Compound & Symmetry & Case & Functional & Remark & Result \\
\hline
CuPSe3 & C2/m & - & r²SCAN+rVV10 & - & monolayer electron affinity 5.40 eV; monolayer thickness excluding van der Waals radii 3.49 angstrom; basal spacing of the crystal 6.69 angstrom; closest atomic contact between neighboring layers 3.80 angstrom \\
monoclinic ordered Sr$_{0.25}$Ca$_{0.75}$HfO$_3$ & Pm & antisite Sr on the Ca sublattice (SrCa), site 1b at 0.5 0.5 0.41, in the growth that favours it most & r²SCAN with HSE06 band edges & - & formation energy in the 0 charge state with the Fermi level at the valence band maximum 0.06 eV \\
monoclinic C$_4$H$_6$ClCuN$_{10}$ (0 1 0) & P2/c & Cl termination above a half layer of H and 2 C & r²SCAN+rVV10 & - & perpendicular relaxation of the outermost chlorine atoms away from the slab's central plane 0.01 angstrom \\
monoclinic SrCa$_5$O$_6$ & C2/m & O monovacancy (VO), site 8j at 0.24 0.33 0.75 & HSE06 & further charges may be stable & E(2+/+) - E$_{VBM}$ 2.26 eV; E$_{CBM}$ - E(2+/+) 2.93 eV; E(+/0) - E$_{VBM}$ 3.93 eV; E$_{CBM}$ - E(+/0) 1.26 eV \\